r2SCAN+rVV10 predicts that Ag₂CaCl₈Sn₂ (space group Pnn2) has a magnetic moment per atom of 0.00 μB/atom.

r²SCAN gives Cu₆Pd₂₅S₁₄Tl (space group Pm) a magnetic moment per atom of 0.00 μB/atom.

r2SCAN+rVV10 predicts that Hf₆RbSb₄Si₆Te₂ (space group I4/mmm) has a magnetic moment per atom of 0.00 μB/atom.

r²SCAN gives ordered In₀.₄Al₀.₆P (space group Cmc2₁) a magnetic moment per atom of 0.00 μB/atom.

HSEsol predicts that CsN₃Zr₂ (space group I4/mmm) has a magnetic moment per atom of 0.00 μB/atom.

HSE06 gives Al₁₀BeC₄N₁₂Si₅ (space group P3m1) a magnetic moment per atom of 0.00 μB/atom.

r2SCAN+rVV10 gives Cs2LiCuTeSe (space group P4/nmm) a magnetic moment per atom of 0.00 μB/atom.

r²SCAN gives NaO₃Ru (space group Pn3̄) a magnetic moment per atom of 0.00 μB/atom.

r²SCAN gives Mo3Ge5 (space group P-4n2) a magnetic moment per atom of 0.00 μB/atom.

r²SCAN predicts that KN₂Ta (space group R3) has a magnetic moment per atom of 0.00 μB/atom.

r²SCAN gives LiMnO₉P₃ (space group P2₁2₁2₁) (remark: the magnetic order is undecided) a magnetic moment per atom of 0.00 μB/atom.

r²SCAN predicts that B₃Ba₂In₂N₃ (space group P321) has a magnetic moment per atom of 0.00 μB/atom.

r²SCAN gives Hf2RuPb (space group P4/nmm) a magnetic moment per atom of 0.00 μB/atom.

r2SCAN+rVV10 predicts that GaNbSb (space group P4/nmm) has a magnetic moment per atom of 0.00 μB/atom.

r2SCAN+U gives Co₃CuLi₄NaO₁₂Si₃ (space group Pc) a magnetic moment per atom of 0.00 μB/atom.

r²SCAN predicts that Hf₂InNS₂ (space group R3̄m) has a magnetic moment per atom of 0.00 μB/atom.